Computed values

rVV10 run on MoSTe in P3m1, No. 156, N substitutional on S (N_S) (site 4 of 4), 8.33% N substitution finished: a-axis lattice constant = 3.388 Å, length of lattice vector c = 26.53 Å, ⟨d⟩ from the doped site to its 3 NNs = 2.060 Å, ΔV_atom/V_atom = -1.173 %
vdW-DF-C09 run on WMoSe₂Te₂ in P6̄m2, No. 187, Bi substitutional on Te (Bi_Te), 12.5% Bi doping, +1.2% biaxial strain in the (0001) plane finished: calculated highest occupied to lowest unoccupied eigenvalue gap = 0.000 eV
DFT (PBEsol) run on ZrRuSi in P6̄2m, No. 189 (remark: doubtful: it includes the strain energy of another functional's geometry) finished: enthalpy of formation = -0.99 eV atom⁻¹
revPBE run on FeB-type hafnium monosilicide, (001) surface plane, film thickness 7.9 Å (remark: doubtful: it includes the strain energy of another functional's geometry) finished: surface formation energy = 2.19 J/m^2
DFT-LDA run on NbP (niobium monophosphide) in I4₁md, No. 109, (110) surface plane, film thickness 7.1 Å finished: work function φ = 4.27 eV
PBE+D3(BJ) run on MoPBr in R3m, No. 160, freestanding sheet, 2-layer-thick film finished: average nearest-neighbor distance = 2.494 Å, z_max − z_min of the atomic positions = 9.526 Å, average interlayer spacing = 6.116 Å
DFT (PBE) run on Co₃Pd in Pmmm, No. 47, (110) surface plane, film thickness 8.3 Å finished: calculated band gap = 0.00 eV
PBE+D3(BJ) run on ordered InSb₀.₅As₀.₅ in P4̄m2, No. 115 finished: volume = 31.9 Å^3/atom
r2SCAN meta-GGA run on Hf₈C₅ in R3̄m, No. 166, Ti substitutional on Hf (Ti_Hf) (3-fold site), substitution level 1/16 finished: substitution energy E_sub = 0.10 eV
PBE+D3(BJ) run on ZrTiN₂I₂ in Pmm2, No. 25, freestanding sheet, 1-layer (remark: doubtful) finished: electron affinity = 4.96 eV
DFT (PBEsol) run on ordered GaAs₀.₈Sb₀.₂ in Imm2, No. 44, (100) surface plane, film thickness 6.1 Å finished: surface formation energy = 0.69 J/m^2
GLLB-SC run on ordered GaSe₀.₅S₀.₅ in P6₃mc, No. 186, freestanding sheet, 3-layer-thick film finished: harmonic average of the effective mass of holes over crystal directions = 4.835 m_e
DFT (PBE) run on AuGa2, (111) film, about 7 Å thick, with In for the outermost Ga finished: work function φ = 3.79 eV
DFT (PBE) run on In₂SiGeO₇ in Imma, No. 74 finished: D_calc = 6.417 g cm⁻³, average nearest-neighbor distance = 1.912 Å, a-axis lattice constant = 6.750 Å, lattice parameter b = 6.967 Å, length of lattice vector c = 9.738 Å, average nearest-neighbor distance around Ge (CN = 6) = 1.920 Å
r²SCAN+D3(BJ) run on LiBeAs in P4/nmm, No. 129, (100) surface plane, film thickness 5.6 Å finished: calculated band gap = 0.78 eV
PBE+D3(BJ) run on ordered InSe₀.₇₅S₀.₂₅ in Pm, No. 6, freestanding sheet, 1-layer finished: electron band mass = 0.20 m_e
DFT (PBE) run on wurtzite tin monocarbide, neutral Sn antisite on the C site (Sn_C), C-rich limit, 36-atom supercell finished: defect formation energy = 1.30 eV
HSE06+D4 run on ordered Hg₀.₈Zn₀.₂S in R3m, No. 160, (112̄0) surface plane, film thickness 4.2 Å finished: calculated band gap = 2.26 eV
MACE-MPA-0 (machine-learned potential) run on FePtPdNi in Pmmm, No. 47 finished: bulk modulus K = 193 GPa
PET-OMAD-S (machine-learned potential) run on Cd4ZnS3Se2 in Imm2, (100) surface, 6.2 Å film finished: surface formation energy = 0.40 J/m^2
DFT (PBEsol) run on PbSnSTe in R3m, No. 160, neutral missing Pb atom (V_Pb), 28 atoms/cell finished: average outward displacement of the defect's nearest neighbors = 0.076 Å, maximum host-atom displacement = 0.246 Å
DFT-LDA run on ordered In₀.₅Al₀.₅Sb in R3m, No. 160, Cd substitutional on In (Cd_In), substitution level 1/7 (remark: doubtful: it includes the strain energy of another functional's geometry) finished: substitution energy E_sub = 0.50 eV
PET-MAD-S 1.6 (machine-learned potential) run on GeSi₂ in P3m1, No. 156, B substitutional on Si (B_Si) (next to 4 Si), substitution level 1/36 finished: substitution energy E_sub = 0.47 eV
r²SCAN+rVV10 run on VOCl (vanadium oxymonochloride) in Pmmn, No. 59, freestanding sheet, 2-layer-thick film finished: magnetic moment = 0.67 Bohr magnetons per atom
DFT (PBEsol) run on Pb2SeTe in R-3m, (11-20) surface, 9.0 Å film finished: electron affinity = 3.86 eV
r2SCAN meta-GGA run on MgO₂ (magnesium dioxide) in R3̄m, No. 166, (112̄0) surface plane, film thickness 7.9 Å finished: electron affinity = 1.89 eV
Tersoff (force field) run on wurtzite gallium monoarsenide in P6₃mc, No. 186, (112̄0) surface plane, film thickness 12.0 Å finished: surface formation energy = 0.92 J/m^2; vs measured: GaAs (zinc-blende, F-43m): surface energy 0.86 J/m² ((110) face)
PET-MAD-S 1.6 (machine-learned potential) run on Pb2STe in R-3m, neutral S vacancy, 28-atom cell, from the pure elements finished: defect formation energy = 2.47 eV
DFT-LDA run on β-gallium sesquiselenide in Cc, No. 9, (010) surface plane, film thickness 5.8 Å finished: electron affinity = 4.28 eV
DFT (PBE) run on GaAlN2 in P3m1, neutral N vacancy (next to 3 Al and 1 Ga), 36-atom cell, from the pure elements finished: defect formation energy = 5.18 eV
DFT (PBEsol) run on NaSrP in P6̄2m, No. 189, (101̄0) surface plane, film thickness 20.0 Å finished: electron affinity = 2.09 eV
r2SCAN meta-GGA run on Cr (elemental chromium) in Im3̄m, No. 229, (001) surface plane, film thickness 4.2 Å (remark: doubtful: it includes the strain energy of another functional's geometry) finished: surface formation energy = 2.29 J/m^2; vs measured: Cr (Im-3m): mean surface energy 2.3 J/m² (at the melting point)